First-principles data

vdW-DF2 run on BaCa3Mg4Sb4H4 in I4mm finished: hole effective mass mh* harmonically averaged over directions = 0.448 m₀